Simulation summary

NpTl$_2$Cs$_3$F$_9$ in P-3m1 | r2SCAN+U | Bader partial charge averaged over Cs sites: 0.92 e | Bader partial charge averaged over Tl sites: 0.85 e | Bader partial charge averaged over Np sites: 2.74 e | Bader partial charge averaged over F sites: -0.80 e
Tm3Rh3Ga8 in Immm | r2SCAN | Bader partial charge averaged over Tm sites: 1.62 e | Bader partial charge averaged over Rh sites: -0.99 e | Bader partial charge averaged over Ga sites: -0.24 e
InBaTe$_2$ in P2$_1$/c | r2SCAN+rVV10 | Bader partial charge averaged over Ba sites: 1.42 e | Bader partial charge averaged over In sites: 0.61 e | Bader partial charge averaged over Te sites: -1.01 e
Pt$_3$BaP in P4/nmm | r2SCAN | Bader partial charge averaged over Ba sites: 1.33 e | Bader partial charge averaged over Pt sites: -0.43 e | Bader partial charge averaged over P sites: -0.04 e